Relaxed structures from a DFT study of these cases:
- atomic B on the stepped Rh(211) surface; 1.4 B atoms/nm²
- subsurface interstitial B under the stepped Rh(211) surface; 1.4 B atoms/nm²
- inward diffusion of B at the stepped Rh(211) surface; 1.4 B atoms/nm²
- outward diffusion of B at the stepped Rh(211) surface; 1.4 B atoms/nm²
- the transition state for diffusion of B into the stepped Rh(211) surface; 1.4 B atoms/nm²

They can include metastable forms, forms that only their symmetry keeps from distorting, and reference structures, such as a clean host or a free molecule. Many lattices were held, and may come from another functional. Learned potentials proposed many of the starting structures, and made any amorphous part.

A slab (1 B and 56 Rh atoms), relaxed in rev-vdW-DF2 with the first 16 atoms held:
57
Lattice="8.5123 0 0 -1.7025 8.3403 0 0 0 23.6" pbc="T T F"
Rh 4.256 1.738 5.5
Rh 5.959 3.823 5.5
Rh -0.851 5.908 5.5
Rh 0.851 7.993 5.5
Rh 6.81 1.39 6.277
Rh 0 3.475 6.277
Rh 1.702 5.56 6.277
Rh 3.405 7.645 6.277
Rh 0.851 1.042 7.054
Rh 2.554 3.128 7.054
Rh 4.256 5.213 7.054
Rh 5.959 7.298 7.054
Rh 3.405 0.695 7.831
Rh 5.107 2.78 7.831
Rh 6.81 4.865 7.831
Rh 0 6.95 7.831
Rh 5.974 0.332 8.583
Rh 7.677 2.42 8.579
Rh 0.869 4.505 8.583
Rh 2.571 6.589 8.579
Rh 1.71 2.072 9.369
Rh 3.413 4.16 9.374
Rh 5.119 6.249 9.374
Rh -1.688 8.335 9.369
Rh 4.264 1.728 10.141
Rh 5.968 3.815 10.141
Rh -0.84 5.902 10.141
Rh 0.862 7.984 10.143
Rh 6.813 1.387 10.903
Rh 0.004 3.472 10.903
Rh 1.709 5.557 10.916
Rh 3.41 7.64 10.916
Rh 0.85 1.043 11.695
Rh 2.545 3.128 11.679
Rh 4.258 5.212 11.681
Rh 5.957 7.306 11.679
Rh 5.098 2.79 12.447
Rh 6.798 4.873 12.447
Rh 3.396 0.699 12.459
Rh -0.006 6.958 12.459
Rh 5.971 0.343 13.225
Rh 7.674 2.422 13.215
Rh 0.858 4.506 13.225
Rh 2.562 6.596 13.229
Rh 1.711 2.07 14.06
Rh 3.413 4.094 14.066
Rh 5.184 6.263 14.066
Rh -1.686 8.335 14.06
Rh 4.249 1.739 14.729
Rh -0.854 5.915 14.729
Rh 5.987 3.799 14.75
Rh 0.85 7.994 14.756
B 3.61 5.741 15.244
Rh 6.783 1.414 15.456
Rh -0.029 3.497 15.456
Rh 1.607 5.553 15.56
Rh 3.393 7.74 15.56

A slab (1 B and 56 Rh atoms), relaxed in rev-vdW-DF2 with the first 16 atoms held:
57
Lattice="8.5123 0 0 -1.7025 8.3403 0 0 0 23.6" pbc="T T F"
Rh 4.256 1.738 5.5
Rh 5.959 3.823 5.5
Rh -0.851 5.908 5.5
Rh 0.851 7.993 5.5
Rh 6.81 1.39 6.277
Rh 0 3.475 6.277
Rh 1.702 5.56 6.277
Rh 3.405 7.645 6.277
Rh 0.851 1.042 7.054
Rh 2.554 3.128 7.054
Rh 4.256 5.213 7.054
Rh 5.959 7.298 7.054
Rh 3.405 0.695 7.831
Rh 5.107 2.78 7.831
Rh 6.81 4.865 7.831
Rh 0 6.95 7.831
Rh 5.979 0.337 8.581
Rh 7.675 2.415 8.581
Rh 0.869 4.502 8.575
Rh 2.572 6.588 8.575
Rh 1.713 2.073 9.377
Rh 3.417 4.16 9.379
Rh 5.121 6.247 9.377
Rh -1.697 8.336 9.385
Rh 4.263 1.731 10.143
Rh 5.966 3.817 10.143
Rh -0.846 5.906 10.135
Rh 0.854 7.989 10.135
Rh 6.809 1.391 10.916
Rh 0.012 3.487 10.878
Rh 1.709 5.555 10.898
Rh 3.395 7.631 10.876
Rh 0.851 1.042 11.702
Rh 2.547 3.129 11.699
Rh 4.254 5.22 11.699
Rh 5.959 7.298 11.7
Rh 0.022 6.933 12.425
Rh 3.402 0.703 12.455
Rh 5.09 2.795 12.454
Rh 6.802 4.866 12.454
Rh 5.967 0.343 13.24
Rh 7.667 2.423 13.246
Rh 0.853 4.493 13.224
Rh 2.579 6.606 13.223
Rh 1.715 2.091 14.07
Rh 3.392 4.181 14.064
Rh 5.105 6.243 14.07
Rh -1.664 8.31 14.07
Rh 4.211 1.769 14.747
Rh 5.919 3.866 14.745
Rh -0.84 5.906 14.734
Rh 0.857 7.984 14.735
B 7.084 1.146 14.859
Rh -0.091 3.487 15.497
Rh 1.66 5.595 15.455
Rh 3.38 7.733 15.495
Rh 6.213 1.891 16.365

A slab (1 B and 56 Rh atoms), relaxed in rev-vdW-DF2 with the first 16 atoms held:
57
Lattice="8.5123 0 0 -1.7025 8.3403 0 0 0 23.6" pbc="T T F"
Rh 4.256 1.738 5.5
Rh 5.959 3.823 5.5
Rh -0.851 5.908 5.5
Rh 0.851 7.993 5.5
Rh 6.81 1.39 6.277
Rh 0 3.475 6.277
Rh 1.702 5.56 6.277
Rh 3.405 7.645 6.277
Rh 0.851 1.042 7.054
Rh 2.554 3.128 7.054
Rh 4.256 5.213 7.054
Rh 5.959 7.298 7.054
Rh 3.405 0.695 7.831
Rh 5.107 2.78 7.831
Rh 6.81 4.865 7.831
Rh 0 6.95 7.831
Rh 5.959 0.333 8.594
Rh 7.676 2.435 8.594
Rh 0.886 4.5 8.585
Rh 2.578 6.572 8.585
Rh 8.465 0.038 9.294
Rh 1.721 2.091 9.388
Rh 3.422 4.156 9.392
Rh 5.105 6.236 9.388
Rh -0.84 5.787 10.12
Rh 0.972 8.006 10.12
Rh 4.273 1.742 10.165
Rh 5.958 3.805 10.165
Rh 6.808 1.392 10.942
Rh 0.014 3.46 10.944
Rh 1.734 5.534 10.943
Rh 3.422 7.635 10.944
B -0.849 7.643 10.955
Rh 2.58 3.125 11.735
Rh 4.264 5.188 11.735
Rh 0.866 1.14 11.817
Rh 5.866 7.264 11.817
Rh 3.422 0.703 12.509
Rh 5.105 2.782 12.493
Rh 6.805 4.847 12.509
Rh 0.062 6.899 12.606
Rh 5.971 0.348 13.284
Rh 7.663 2.42 13.284
Rh 0.887 4.478 13.269
Rh 2.599 6.575 13.269
Rh 1.736 2.074 14.147
Rh 3.431 4.149 14.124
Rh 5.125 6.224 14.147
Rh -1.684 8.325 14.176
Rh 4.274 1.731 14.806
Rh 5.968 3.807 14.806
Rh -0.849 5.883 14.816
Rh 0.876 7.995 14.816
Rh 6.782 1.413 15.521
Rh -0.017 3.492 15.517
Rh 1.687 5.573 15.504
Rh 3.385 7.659 15.516

A slab (1 B and 56 Rh atoms), relaxed in rev-vdW-DF2 with the first 16 atoms held:
57
Lattice="8.5123 0 0 -1.7025 8.3403 0 0 0 23.6" pbc="T T F"
Rh 4.256 1.738 5.5
Rh 5.959 3.823 5.5
Rh -0.851 5.908 5.5
Rh 0.851 7.993 5.5
Rh 6.81 1.39 6.277
Rh 0 3.475 6.277
Rh 1.702 5.56 6.277
Rh 3.405 7.645 6.277
Rh 0.851 1.042 7.054
Rh 2.554 3.128 7.054
Rh 4.256 5.213 7.054
Rh 5.959 7.298 7.054
Rh 3.405 0.695 7.831
Rh 5.107 2.78 7.831
Rh 6.81 4.865 7.831
Rh 0 6.95 7.831
Rh 7.626 2.461 8.512
Rh 5.962 0.32 8.588
Rh 0.879 4.52 8.588
Rh 2.575 6.586 8.595
Rh 1.82 2.103 9.352
Rh 3.425 4.176 9.403
Rh 5.106 6.234 9.403
Rh 6.816 8.221 9.352
B 0.017 1.724 10.193
Rh 4.27 1.729 10.167
Rh 5.956 3.824 10.169
Rh -0.84 5.895 10.167
Rh 0.877 7.971 10.171
Rh 1.731 5.557 10.945
Rh 3.413 7.618 10.945
Rh 6.71 1.351 11.002
Rh 0.018 3.581 11.002
Rh 4.264 5.206 11.746
Rh 2.583 3.129 11.761
Rh 5.963 7.269 11.761
Rh 0.914 0.991 11.869
Rh 3.427 0.692 12.494
Rh 5.105 2.792 12.507
Rh 6.798 4.865 12.507
Rh 0.007 6.929 12.494
Rh 5.983 0.312 13.29
Rh 7.68 2.417 13.304
Rh 0.89 4.501 13.29
Rh 2.584 6.578 13.277
Rh 3.432 4.154 14.127
Rh 5.128 6.232 14.127
Rh 1.737 2.072 14.151
Rh -1.683 8.309 14.151
Rh 4.275 1.727 14.797
Rh 5.968 3.815 14.799
Rh -0.837 5.892 14.797
Rh 0.871 7.976 14.785
Rh 6.784 1.407 15.519
Rh -0.021 3.497 15.519
Rh 1.675 5.584 15.517
Rh 3.376 7.667 15.517

A slab (1 B and 56 Rh atoms), relaxed in rev-vdW-DF2 with the first 16 atoms held:
57
Lattice="8.5123 0 0 -1.7025 8.3403 0 0 0 23.6" pbc="T T F"
Rh 4.256 1.738 5.5
Rh 5.959 3.823 5.5
Rh -0.851 5.908 5.5
Rh 0.851 7.993 5.5
Rh 6.81 1.39 6.277
Rh 0 3.475 6.277
Rh 1.702 5.56 6.277
Rh 3.405 7.645 6.277
Rh 0.851 1.042 7.054
Rh 2.554 3.128 7.054
Rh 4.256 5.213 7.054
Rh 5.959 7.298 7.054
Rh 3.405 0.695 7.831
Rh 5.107 2.78 7.831
Rh 6.81 4.865 7.831
Rh 0 6.95 7.831
Rh 5.974 0.338 8.582
Rh 7.673 2.419 8.582
Rh 0.867 4.506 8.585
Rh 2.569 6.59 8.585
Rh 1.697 2.07 9.345
Rh 5.121 6.263 9.345
Rh 3.414 4.163 9.365
Rh -1.699 8.337 9.383
Rh 4.259 1.736 10.145
Rh 5.961 3.82 10.145
Rh -0.847 5.901 10.149
Rh 0.859 7.99 10.149
Rh 6.814 1.387 10.924
Rh -0.003 3.467 10.907
Rh 1.705 5.558 10.914
Rh 3.412 7.65 10.907
Rh 0.857 1.046 11.701
Rh 2.556 3.097 11.692
Rh 4.287 5.216 11.692
Rh 5.956 7.291 11.701
Rh 3.402 0.712 12.459
Rh 5.094 2.791 12.482
Rh 6.794 4.865 12.459
Rh -0.016 6.964 12.455
Rh 5.978 0.328 13.232
Rh 7.684 2.417 13.232
B 3.017 4.488 13.179
Rh 0.86 4.502 13.259
Rh 2.571 6.599 13.258
Rh 1.76 2.1 14.109
Rh 5.104 6.194 14.109
Rh -1.687 8.327 14.073
Rh -0.854 5.914 14.742
Rh 0.844 7.994 14.742
Rh 4.279 1.674 14.779
Rh 6.026 3.813 14.779
Rh 3.488 4.101 15.03
Rh 6.812 1.388 15.469
Rh -0.011 3.493 15.486
Rh 3.385 7.652 15.486
Rh 1.592 5.65 15.568

A slab (1 B and 56 Rh atoms), relaxed in rev-vdW-DF2 with the first 16 atoms held:
57
Lattice="8.5123 0 0 -1.7025 8.3403 0 0 0 23.6" pbc="T T F"
Rh 4.256 1.738 5.5
Rh 5.959 3.823 5.5
Rh -0.851 5.908 5.5
Rh 0.851 7.993 5.5
Rh 6.81 1.39 6.277
Rh 0 3.475 6.277
Rh 1.702 5.56 6.277
Rh 3.405 7.645 6.277
Rh 0.851 1.042 7.054
Rh 2.554 3.128 7.054
Rh 4.256 5.213 7.054
Rh 5.959 7.298 7.054
Rh 3.405 0.695 7.831
Rh 5.107 2.78 7.831
Rh 6.81 4.865 7.831
Rh 0 6.95 7.831
Rh 5.977 0.333 8.577
Rh 7.681 2.417 8.581
Rh 0.869 4.502 8.577
Rh 2.57 6.59 8.581
Rh 1.711 2.076 9.38
Rh 3.41 4.156 9.368
Rh 5.122 6.253 9.368
Rh -1.692 8.334 9.38
Rh 4.257 1.73 10.13
Rh 5.97 3.813 10.127
Rh -0.844 5.909 10.13
Rh 0.857 7.988 10.142
Rh 6.823 1.387 10.912
Rh 0.006 3.463 10.912
Rh 1.696 5.558 10.912
Rh 3.406 7.652 10.912
Rh 4.213 5.248 11.634
Rh 0.851 1.043 11.703
Rh 2.549 3.123 11.704
Rh 5.962 7.303 11.704
Rh 5.105 2.707 12.437
Rh 6.881 4.882 12.437
Rh 3.394 0.703 12.463
Rh -0.01 6.959 12.462
Rh 5.974 0.33 13.234
Rh 0.871 4.505 13.234
Rh 2.558 6.599 13.237
Rh 7.681 2.417 13.258
B 5.074 4.544 13.397
Rh 1.713 2.047 14.066
Rh -1.664 8.338 14.066
Rh 3.294 4.117 14.262
Rh 5.137 6.375 14.262
Rh 4.258 1.717 14.777
Rh -0.831 5.91 14.778
Rh 0.838 8.004 14.758
Rh 6.04 3.755 14.995
Rh 6.801 1.345 15.487
Rh 0.042 3.492 15.487
Rh 1.645 5.635 15.504
Rh 3.32 7.686 15.504

A slab (1 B and 56 Rh atoms), relaxed in rev-vdW-DF2 with the first 16 atoms held:
57
Lattice="8.5123 0 0 -1.7025 8.3403 0 0 0 23.6" pbc="T T F"
Rh 4.256 1.738 5.5
Rh 5.959 3.823 5.5
Rh -0.851 5.908 5.5
Rh 0.851 7.993 5.5
Rh 6.81 1.39 6.277
Rh 0 3.475 6.277
Rh 1.702 5.56 6.277
Rh 3.405 7.645 6.277
Rh 0.851 1.042 7.054
Rh 2.554 3.128 7.054
Rh 4.256 5.213 7.054
Rh 5.959 7.298 7.054
Rh 3.405 0.695 7.831
Rh 5.107 2.78 7.831
Rh 6.81 4.865 7.831
Rh 0 6.95 7.831
Rh 5.98 0.332 8.574
Rh 7.678 2.423 8.582
Rh 0.87 4.503 8.579
Rh 2.573 6.586 8.58
Rh 1.713 2.081 9.373
Rh 3.417 4.161 9.382
Rh 5.119 6.247 9.381
Rh -1.693 8.333 9.372
Rh 4.255 1.718 10.116
Rh -0.845 5.907 10.14
Rh 0.863 7.987 10.135
Rh 5.966 3.817 10.154
Rh 6.815 1.388 10.896
Rh 0.007 3.476 10.902
Rh 1.707 5.564 10.901
Rh 3.407 7.653 10.907
Rh 0.871 1.025 11.68
Rh 2.557 3.129 11.705
Rh 4.254 5.224 11.706
Rh 5.959 7.305 11.699
Rh 3.398 0.707 12.446
Rh -0.013 6.956 12.45
Rh 5.094 2.81 12.451
Rh 6.802 4.87 12.486
Rh 5.972 0.34 13.228
Rh 7.72 2.445 13.189
Rh 0.882 4.514 13.23
Rh 2.552 6.611 13.221
Rh 0.02 0.013 14.043
Rh 5.098 6.299 14.035
Rh 1.712 2.088 14.066
Rh 3.43 4.192 14.086
B 6.006 2.904 14.331
Rh 0.834 7.982 14.745
Rh 4.213 1.741 14.777
Rh -0.856 5.93 14.761
Rh -0.156 3.57 15.446
Rh 6.803 1.413 15.5
Rh 1.669 5.589 15.467
Rh 3.352 7.678 15.471
Rh 5.742 4.355 15.575

A slab (1 B and 56 Rh atoms), relaxed in rev-vdW-DF2 with the first 16 atoms held:
57
Lattice="8.5123 0 0 -1.7025 8.3403 0 0 0 23.6" pbc="T T F"
Rh 4.256 1.738 5.5
Rh 5.959 3.823 5.5
Rh -0.851 5.908 5.5
Rh 0.851 7.993 5.5
Rh 6.81 1.39 6.277
Rh 0 3.475 6.277
Rh 1.702 5.56 6.277
Rh 3.405 7.645 6.277
Rh 0.851 1.042 7.054
Rh 2.554 3.128 7.054
Rh 4.256 5.213 7.054
Rh 5.959 7.298 7.054
Rh 3.405 0.695 7.831
Rh 5.107 2.78 7.831
Rh 6.81 4.865 7.831
Rh 0 6.95 7.831
Rh 5.975 0.332 8.577
Rh 7.679 2.42 8.577
Rh 0.87 4.505 8.578
Rh 2.57 6.587 8.578
Rh 1.716 2.077 9.371
Rh 3.415 4.162 9.379
Rh 5.118 6.244 9.371
Rh -1.691 8.331 9.37
Rh 4.262 1.73 10.145
Rh 5.967 3.819 10.145
Rh -0.846 5.899 10.145
Rh 0.861 7.989 10.145
Rh 6.814 1.386 10.892
Rh 0.004 3.479 10.889
Rh 1.706 5.557 10.899
Rh 3.402 7.641 10.889
Rh 0.857 1.028 11.682
Rh 2.544 3.131 11.702
Rh 4.251 5.221 11.702
Rh 5.974 7.295 11.682
Rh 5.062 2.817 12.428
Rh -0.002 6.952 12.449
Rh 3.393 0.706 12.477
Rh 6.797 4.875 12.477
Rh 5.973 0.256 13.19
Rh 7.754 2.436 13.19
Rh 0.857 4.515 13.226
Rh 2.558 6.597 13.226
Rh 1.69 2.081 14.049
Rh 5.109 6.268 14.049
Rh 3.394 4.179 14.088
Rh -1.665 8.31 14.051
B 5.956 2.087 14.189
Rh -0.834 5.908 14.756
Rh 0.855 7.976 14.755
Rh 4.105 1.73 14.917
Rh 5.936 3.972 14.918
Rh -0.002 3.516 15.493
Rh 1.673 5.584 15.468
Rh 3.364 7.639 15.493
Rh 6.992 1.242 15.637

A slab (1 B and 56 Rh atoms), relaxed in rev-vdW-DF2 with the first 16 atoms held:
57
Lattice="8.5123 0 0 -1.7025 8.3403 0 0 0 23.6" pbc="T T F"
Rh 4.256 1.738 5.5
Rh 5.959 3.823 5.5
Rh -0.851 5.908 5.5
Rh 0.851 7.993 5.5
Rh 6.81 1.39 6.277
Rh 0 3.475 6.277
Rh 1.702 5.56 6.277
Rh 3.405 7.645 6.277
Rh 0.851 1.042 7.054
Rh 2.554 3.128 7.054
Rh 4.256 5.213 7.054
Rh 5.959 7.298 7.054
Rh 3.405 0.695 7.831
Rh 5.107 2.78 7.831
Rh 6.81 4.865 7.831
Rh 0 6.95 7.831
Rh 5.977 0.341 8.575
Rh 7.68 2.417 8.583
Rh 0.861 4.501 8.575
Rh 2.578 6.583 8.566
Rh 1.709 2.091 9.389
Rh 3.429 4.161 9.379
Rh 5.121 6.233 9.379
Rh 6.805 8.333 9.389
Rh 4.273 1.75 10.144
Rh -0.86 5.888 10.144
Rh 0.806 8.03 10.072
Rh 5.972 3.812 10.154
Rh 6.82 1.398 10.93
Rh -0.006 3.464 10.93
Rh 1.706 5.445 10.881
Rh 3.518 7.665 10.881
Rh 0.841 1.051 11.729
Rh 2.559 3.126 11.723
Rh 4.281 5.193 11.726
B 1.715 7.288 11.741
Rh 5.961 7.293 11.724
Rh 5.119 2.786 12.481
Rh 6.806 4.853 12.481
Rh 3.4 0.804 12.56
Rh -0.108 6.933 12.56
Rh 5.993 0.336 13.277
Rh 7.68 2.417 13.257
Rh 0.87 4.486 13.277
Rh 2.638 6.534 13.388
Rh 1.709 2.07 14.12
Rh 3.437 4.128 14.103
Rh 5.155 6.233 14.103
Rh -1.686 8.337 14.12
Rh 4.285 1.735 14.817
Rh 5.977 3.808 14.789
Rh -0.843 5.88 14.817
Rh 0.865 7.981 14.838
Rh 6.801 1.415 15.515
Rh -0.026 3.478 15.515
Rh 1.665 5.551 15.534
Rh 3.406 7.684 15.534

A slab (1 B and 56 Rh atoms), relaxed in rev-vdW-DF2 with the first 16 atoms held:
57
Lattice="8.5123 0 0 -1.7025 8.3403 0 0 0 23.6" pbc="T T F"
Rh 4.256 1.738 5.5
Rh 5.959 3.823 5.5
Rh -0.851 5.908 5.5
Rh 0.851 7.993 5.5
Rh 6.81 1.39 6.277
Rh 0 3.475 6.277
Rh 1.702 5.56 6.277
Rh 3.405 7.645 6.277
Rh 0.851 1.042 7.054
Rh 2.554 3.128 7.054
Rh 4.256 5.213 7.054
Rh 5.959 7.298 7.054
Rh 3.405 0.695 7.831
Rh 5.107 2.78 7.831
Rh 6.81 4.865 7.831
Rh 0 6.95 7.831
Rh 5.977 0.334 8.579
Rh 7.681 2.417 8.58
Rh 0.873 4.502 8.575
Rh 2.571 6.593 8.582
Rh 1.714 2.077 9.381
Rh 3.415 4.162 9.372
Rh 5.117 6.25 9.372
Rh -1.69 8.331 9.382
Rh 4.262 1.736 10.142
Rh 5.97 3.815 10.136
Rh -0.853 5.888 10.116
Rh 0.859 7.987 10.153
Rh 6.814 1.393 10.9
Rh 0.004 3.482 10.907
Rh 1.708 5.558 10.896
Rh 3.412 7.646 10.901
Rh 0.849 1.052 11.704
Rh 2.555 3.134 11.7
Rh 4.277 5.195 11.68
Rh 5.962 7.298 11.703
Rh 6.805 4.876 12.447
Rh -0.015 6.98 12.445
Rh 3.397 0.699 12.488
Rh 5.095 2.785 12.451
Rh 5.99 0.343 13.23
Rh 7.661 2.439 13.22
Rh 0.865 4.51 13.227
Rh 2.616 6.616 13.189
Rh 1.692 2.131 14.036
Rh 3.428 4.18 14.045
Rh 0.026 0.02 14.083
Rh 5.118 6.258 14.066
B 0.898 7.038 14.324
Rh 5.945 3.811 14.745
Rh 4.254 1.758 14.76
Rh -0.893 5.911 14.786
Rh 3.257 7.741 15.448
Rh 6.781 1.417 15.467
Rh -0.05 3.505 15.472
Rh 1.712 5.572 15.507
Rh 2.341 0.166 15.551
